Computed values

Crystal & Space group & Case & Theory & Remark & Result & measured \\
\hline
ordered Rb$_{0.5}$K$_{1.5}$NaAs & P3m1, #156 & - & LDA & - & formation energy per atom -0.42 eV per atom & - \\
Ru$_{2}$Y$_{2}$Zn & Immm, #71 & [010]–[100] shear strain: +3.6% & PET-MAD-S 1.6 (machine-learned potential) & without LO-TO splitting & highest phonon wavenumber at q = 0 (without LO–TO splitting) 211 1/cm & - \\
Cu$_{4}$Ni & I4/m, #87 & (001) plane strained biaxially by +2.4% & PBEsol & - & volume 11.2 Å³/atom & - \\
Pt5S3Se5Te2 & P3m1 & at 4 GPa & optB88-vdW & - & D(E) averaged from about 0.4 eV below to about 0.4 eV above E$_{F}$ 0.294 states/eV per atom & - \\
As$_{3}$Be$_{4}$Cs & P4/mmm, #123 & - & PBEsol & doubtful & mean high-frequency relative permittivity 9.238; mean long-wavelength refractive index 3.039 & - \\
Cd2Zn3O5 & R3m & - & PBE0 & - & theoretical minimum direct energy gap 2.162 eV & Cd0.4Zn0.6O (alloy, wurtzite, P63mc): optical gap = 2.95 eV (direct, electrodeposited polycrystalline film, optical transmission) \\
CaO$_{6}$Zn$_{5}$ & P31m, #157 & - & PET-MAD-S 1.6+D3(BJ) (machine-learned potential) & - & elastic stiffness constant C$_{44}$ 32.90 GPa; Hill-averaged Poisson ratio 0.387; longitudinal wave velocity of the polycrystalline aggregate 5.878 km/s; polycrystalline transverse sound velocity 2.521 km/s; Θ$_{D}$ (elastic) 366.1 K & - \\
ordered Mg$_{0.5}$Cd$_{0.5}$Se & R3m, #160 & - & HSE06 & - & theoretical minimum direct energy gap 2.293 eV & - \\
Al2Ga2PAs2Sb & P1 & - & SevenNet-0+D3(BJ) (machine-learned potential) & - & volume 23.3 Å³/atom & - \\
AlIrMo$_{6}$ & Pm-3, #200 & - & r2SCAN & - & volume 15.2 Å³/atom & - \\
GeIO$_{6}$Rb & P312, #149 & - & PBEsol+D3(BJ) & without LO-TO splitting & highest phonon wavenumber at q = 0 (without LO–TO splitting) 694 1/cm & - \\
GaH$_{4}$Rb & F-43m, #216 & (111) plane strained biaxially by +0.5% & HSE06 & - & theoretical minimum direct energy gap 6.083 eV & - \\